Calculated properties

ZrBi₂CaO₆ in R3 | r²SCAN | ⟨V_Bader⟩(Ca) 11.7 Å3 | ⟨V_Bader⟩(Bi) 19.7 Å3 | ⟨V_Bader⟩(Zr) 10.6 Å3 | ⟨V_Bader⟩(O) 14.9 Å3
ScSn2 in Cmmm | r²SCAN | ⟨V_Bader⟩(Sc) 13.0 Å3 | ⟨V_Bader⟩(Sn) 29.1 Å3